DFT results

Calculations on a Se vacancy decorated with O near the amorphous Al2O3/monolayer WSe2 interface (located in the single layer of WSe2, 1.6 Å off interface #1) with HISS (remark: one site in one model; shallow levels aren't counted; includes a wider rearrangement of the stack) yield a stable charge with the Fermi level at the VBM of monolayer WSe2 of 0.00 e and a stable charge with the Fermi level at the CBM of monolayer WSe2 of -3 e.